## Ga-Zn-O in the amorphous phase (Ga:Zn at. ratio 2:1), Ga atom (neighbours O at 1.83, 1.84, 1.88 and 1.92 Å; nearest metal Ga at 3.09 Å; 2.63 Å from the defect) at an O vacancy (charge +2; the missing O was bonded to 2 Ga and 1 Zn; nearest metals Ga at 2.3 Å, Ga at 2.5 Å, Ga at 2.6 Å, Zn at 3.1 Å and Ga at 3.4 Å)
r2SCAN ΔSCF results
remark: not checked against measurements; a learned potential made the glass; without the cell's charged background, about 0.2 eV higher per unit of positive charge
XPS chemical shift ΔEb of the Ga 2p level relative to its mean in the defect-free film: 0.48 eV